When the gas-phase dissociation Mo(CO)5(SMe2) → Mo(CO)5 + Me2S is calculated with r²SCAN-D4//ωB97X-D3(BJ) (remark: not checked against measurements), the BDE at 0 K is 1.38 eV.
When the gas-phase dissociation YCp2Br → YCpBr + Cp is calculated with B2GP-PLYP-D3(BJ)//ωB97X-D3(BJ) (remark: not checked against measurements), the BDE at 0 K is 4.68 eV.
When the gas-phase dissociation MnCp(CO)(NCMe) → MnCp(NCMe) + CO (NCMe: acetonitrile) is calculated with r²SCAN-D4//ωB97X-D3(BJ) (remark: not checked against measurements; a ground state's spin is unsure), the BDE at 0 K is 0.84 eV.
We ran r²SCAN-D4//ωB97X-D3(BJ) on the gas-phase dissociation VCpF → VCp + F (remark: not checked against measurements) and found that its BDE at 0 K is 6.69 eV.
We ran B2GP-PLYP-D3(BJ)//ωB97X-D3(BJ) on the gas-phase dissociation Cr(C2H4)(CO)5 → Cr(C2H4)(CO)4 + CO (remark: not checked against measurements) and found that its BDE at 0 K is 1.62 eV.
We ran PBE0-D3(BJ)//ωB97X-D3(BJ) on the gas-phase dissociation NiCl2(tmeda) → NiCl2 + tmeda (tmeda: tetramethylethylenediamine) (remark: not checked against measurements) and found that its BDE at 0 K is 2.33 eV.
When Nb–CHMe2 bond dissociation in gas-phase Nb(CHMe2)Cl4, giving NbCl4 + CHMe2 is calculated with r²SCAN-D4//ωB97X-D3(BJ) (remark: not checked against measurements), the BDE at 0 K is 1.37 eV.
When the gas-phase dissociation BH(tBu)2 → BH(tBu) + tBu is calculated with CCSD(T)//ωB97X-D3(BJ) (remark: not checked against measurements), the BDE at 0 K is 4.02 eV.
We ran B2GP-PLYP-D3(BJ)//ωB97X-D3(BJ) on the gas-phase dissociation Co(NH2)(cod) → Co(cod) + NH2 (cod: 1,5-cyclooctadiene) (remark: not checked against measurements; spin-contaminated) and found that its BDE at 0 K is 3.17 eV.
We ran ωB97M-V//ωB97X-D3(BJ) on the gas-phase dissociation Zr(GeH3)(NMe2)3 → Zr(NMe2)3 + GeH3 (remark: not checked against measurements) and found that its BDE at 0 K is 2.92 eV.